Calculated properties

TiZrMoS₆, ultrathin sheet | PBE+rVV10L | work function: 5.70 eV
NbTe2, sheet | PBE | work function: 4.94 eV
ordered SnS₁.₅Te₀.₅, ultrathin sheet, lattice parameters set to W₂S₃Te values | PBE (remark: doubtful: the cells may differ in a second way, such as a distortion that only some of them made, so their differences needn't come from the stated change) | work function: 4.53 eV
HfMoTe4, sheet, +1.6% biaxial strain in its plane | LAK (remark: doubtful: the cells may differ in a second way, such as a distortion that only some of them made, so their differences needn't come from the stated change) | work function: 5.31 eV
SnZrS₂Se₂, ultrathin sheet | WC | work function: 6.01 eV
VMoTe4, sheet | PBE (remark: doubtful) | work function: 4.76 eV
WNbTe₄, ultrathin sheet | revPBE | work function: 4.77 eV
MoVSeTe₃, ultrathin sheet, biaxially strained in plane by +1.2% | PBE (remark: doubtful) | work function: 5.09 eV